Computed values

* Al(CH3CH(CH2)CH3)3 adsorbed on Al/Ni-terminated NiAl(110) precovered with 1.2 iPr-dad per nm², 1.64 nm² cell, iPr-dad: 1,4-diisopropyl-1,4-diazabutadiene: r2SCAN+rVV10//rev-vdW-DF2 (remark: the same calculation in rev-vdW-DF2 missed its lab check on clean surfaces; an adsorbed state may be short-lived; it binds differently on the clean surface) change in adsorption energy from the clean surface (positive if weaker) 0.38 eV
* Al0.25Ga0.75N grown pseudomorphically on GaN(0001), Ga atom (bonded to 3 N at 1.90 Å; 2.1 Å from the defect's centre; 0.9 Å into the GaN from the interface at the Ga face (0001) of GaN) at an N vacancy with added H (charge +2; 1.4 Å into the GaN from the interface at the Ga face (0001) of GaN) in a stack: r2SCAN ΔSCF on HSE06 geometries (remark: atoms' shifts narrowly missed their lab check; one small model of the interface; the alloy is an ordered stand-in; the passivant doesn't stay bonded at the defect) core-level Ga 2p binding-energy shift (relative to the mean line inside the GaN without the defect) 1.37 eV
* monoclinic ZrO2, zirconium-site chromium, charge +1, spin 1/2, about C1 symmetry, nucleus: Zr with 7 O at 2.03 to 2.30 Å, 3.13 Å from the atom with the most spin: HSE06 (remark: hardly checked against measurements for such a metal; the isotropic part is numerically unsure by about 3 MHz; the isotropic part lacks core polarization) principal ⁹¹Zr hyperfine value (smallest in size) -18.5 MHz, principal ⁹¹Zr hyperfine value (middle in size) -19.6 MHz, principal ⁹¹Zr hyperfine value (largest in size) -25.0 MHz
* elementary step Pt(CH3)2(CO)2* + O* → Pt(CH3)2(CO)* + CO2* on Pt(111): harmonic transition-state theory on RPBE//rev-vdW-DF2 log10 of the forward rate constant in s⁻¹ (200 °C, per site at unit coverages) 1.2, log10 of the forward rate constant in s⁻¹ (300 °C, per site at unit coverages) 3.3, log10 of the forward rate constant in s⁻¹ (400 °C, per site at unit coverages) 4.7, log10 of the backward rate constant in s⁻¹ (300 °C, per site at unit coverages) -8.3